Simulation summary

optB88-vdW//rev-vdW-DF2 predicts that the reaction Ru(cymene)* + O* → Ru* + cyclo[C(CH(CH3)2)CHCHC(CH3)(O)CHCH]* on Ru(10-11) (cymene: p-cymene) (remark: the same calculation in rev-vdW-DF2 missed its lab check; the saddle is only one stage's, and another may be higher; DFT didn't follow the whole path) has an activation barrier from the separately adsorbed reactants of 2.47 eV. optB88-vdW//rev-vdW-DF2 predicts that the Rh(111) surface step *Rh(acac)2 + *O → *Rh(CH$_3$C(O)CHC(CH$_2$)O)(acac) + *OH (acac: acetylacetonate) (remark: the same calculation in rev-vdW-DF2 missed its lab check) has an activation barrier from the separately adsorbed reactants of 0.98 eV. r²SCAN+rVV10//rev-vdW-DF2 gives the Langmuir–Hinshelwood reaction IrH(PF$_3$)$_4$* + H* → Ir(PF$_3$)$_4$* + H$_2$* on the Si termination of IrSi(011) (axis convention b < a < c) (remark: the same calculation in rev-vdW-DF2 missed its lab check) an activation barrier from the separately adsorbed reactants of 1.02 eV. RPBE//rev-vdW-DF2 gives the reaction NH3* + F* → NH2* + HF* on Co(0001) an activation barrier from the separately adsorbed reactants of 0.87 eV. r²SCAN+rVV10//rev-vdW-DF2 gives the surface reaction NH$_3$* + Cl* → NH$_2$* + HCl* on the Si-terminated (112) surface of tetragonal MoSi$_2$ (remark: the same calculation in rev-vdW-DF2 missed its lab check; a lower minimum lies just before the saddle) an activation barrier from the separately adsorbed reactants of 1.33 eV. optB88-vdW//rev-vdW-DF2 gives the reaction NbI* + H* → Nb* + HI* on Si-terminated NbSi2(10-12) (remark: the same calculation in rev-vdW-DF2 missed its lab check) an activation barrier from the separately adsorbed reactants of 2.51 eV. rev-vdW-DF2 gives the reaction Ta(N(CH3)2)* + H* → Ta* + HN(CH3)2* on Al-terminated Al3Ta(110) (remark: this method missed its lab check; the saddle is only one stage's, and another may be higher; DFT didn't follow the whole path) an activation barrier from the separately adsorbed reactants of 1.01 eV. RPBE//rev-vdW-DF2 gives the reaction Ir(hfac)(CO)2* + O* → Ir(CF3C(O)CC(CF3)O)(CO)2* + OH* on Ir(111) (hfac: hexafluoroacetylacetonate) an activation barrier from the separately adsorbed reactants of 1.62 eV. rev-vdW-DF2 gives CHCHO* + O* → CHCO* + OH* on Mo(111) (remark: this method missed its lab check) an activation barrier from the separately adsorbed reactants of 1.40 eV. RPBE//rev-vdW-DF2 gives CH$_3$N(C)CH$_2$C(CH$_2$)O* + O* → CH$_3$N(C)CH$_2$C(CH)O* + OH* on Ni(111) an activation barrier from the separately adsorbed reactants of 1.25 eV. RPBE//rev-vdW-DF2 predicts that the reaction TiCl4* + AlI2* → AlClI2* + TiCl3* on Al-terminated Al3Ti(110) (remark: the saddle has no imaginary mode on a rigid slab; the program warned about an electronic state) has an activation barrier from the separately adsorbed reactants of 0.55 eV. r²SCAN+rVV10//rev-vdW-DF2 predicts that the SiH$_4$* + I* -> SiH$_3$* + HI* step on the Si-terminated TaSi$_2$(10-12) slab (remark: the same calculation in rev-vdW-DF2 missed its lab check; the surface itself rearranges; the barrier may be far too high, as the path may not begin at the reactant's lowest pose) has an activation barrier from the separately adsorbed reactants of 1.77 eV. rev-vdW-DF2 predicts that the reaction Pt(MeCp)(CH3)3* + H* → Pt(CH3)3* + MeCpH* on Si-terminated PtSi(011) (axes b < a < c) (MeCpH: 1-methylcyclopentadiene) (remark: this method missed its lab check; the saddle is only one stage's, and another may be higher; a much lower path may exist; DFT didn't follow the whole path) has an activation barrier from the separately adsorbed reactants of 1.44 eV. r²SCAN+rVV10//rev-vdW-DF2 predicts that the reaction NH3* + O* → NH2* + OH* on Si-terminated C49-TiSi2(021) (axes a < c < b) (remark: the same calculation in rev-vdW-DF2 missed its lab check) has an activation barrier from the separately adsorbed reactants of 0.13 eV. r²SCAN+rVV10//rev-vdW-DF2 gives NH$_3$* + I* → NH$_2$* + HI* on Cu(111) (remark: the same calculation in rev-vdW-DF2 missed its lab check; only an estimate, as no saddle converged) an activation barrier from the separately adsorbed reactants of 2.33 eV. optB88-vdW//rev-vdW-DF2 gives the reaction Cu(C2H5)* + H* → Cu* + C2H6* on Al-terminated θ-CuAl2(001) (remark: the same calculation in rev-vdW-DF2 missed its lab check; a lower minimum lies just before the saddle) an activation barrier from the separately adsorbed reactants of 0.75 eV. r²SCAN+rVV10//rev-vdW-DF2 predicts that W(CH$_3$)$_2$* + H* → W(CH$_3$)* + CH$_4$* on W(110) (remark: the same calculation in rev-vdW-DF2 missed its lab check) has an activation barrier from the separately adsorbed reactants of 2.20 eV. rev-vdW-DF2 gives the reaction Ni(tmeda)Cl2* + SiCl3* → Ni(tmeda)Cl* + SiCl4* on Ni/Si-terminated NiSi(111) (tmeda: tetramethylethylenediamine) (remark: this method missed its lab check; the path may rise further; only an estimate, as no saddle converged) an activation barrier from the separately adsorbed reactants of 0.45 eV. rev-vdW-DF2 predicts that the reaction Al(C2H5)3* + ScCp2Cl* → Al(C2H5)3Cl* + ScCp2* on Al/Sc-terminated Al3Sc(111) (remark: this method missed its lab check) has an activation barrier from the separately adsorbed reactants of 0.80 eV. rev-vdW-DF2 predicts that the reaction step RhCl(CO)$_2$* + Al(CH$_3$CH(CH$_2$)CH$_3$)3* → Rh(CO)$_2$* + Al(CH$_3$CH(CH$_2$)CH$_3$)3Cl* on RhAl(110) with both Al and Rh in the terminating layer (remark: this method missed its lab check; only an estimate, as no saddle converged) has an activation barrier from the separately adsorbed reactants of 1.30 eV. r²SCAN+rVV10//rev-vdW-DF2 predicts that the *Al(N(CH$_3$)$_2$)3 + *TiBr$_4$ → *Al(N(CH$_3$)$_2$)3Br + *TiBr$_3$ step over the Al-terminated γ-TiAl (110) facet (remark: the same calculation in rev-vdW-DF2 missed its lab check; the energy of spin polarization is rev-vdW-DF2's; the program warned about an electronic state; the slab's lower magnetic state isn't used) has an activation barrier from the separately adsorbed reactants of 1.03 eV. RPBE//rev-vdW-DF2 gives the elementary step *AlF + *H → *Al + *HF on the Al-terminated (100) surface of RuAl (remark: a lower path, on which other bonds change too, may exist; a lower minimum lies just before the saddle) an activation barrier from the separately adsorbed reactants of 2.20 eV. r²SCAN+rVV10//rev-vdW-DF2 gives the reaction cyclo[C(CH2)CCHCHCH]* + O* → cyclo[C(CH)CCHCHCH]* + OH* on Pt(111) (remark: the same calculation in rev-vdW-DF2 missed its lab check) an activation barrier from the separately adsorbed reactants of 1.86 eV. rev-vdW-DF2 gives *MoOCl$_4$ + *SiI$_3$ → *MoOCl$_3$ + *SiClI$_3$ on Si-terminated Mo$_3$Si(110) (remark: this method missed its lab check) an activation barrier from the separately adsorbed reactants of 1.08 eV.